Calculated properties

OZn, (Ag_Zn–Mg_Zn) defect complex, spin-1 center in the +1 charge state, symmetry close to C1 by DD-PBE0 on HSE06 geometries -> net spin on all the Ag atoms 0.60 electrons, net spin on all the Mg atoms 0.00 electrons, net spin on all the O atoms 1.35 electrons, net spin on all the Zn atoms 0.05 electrons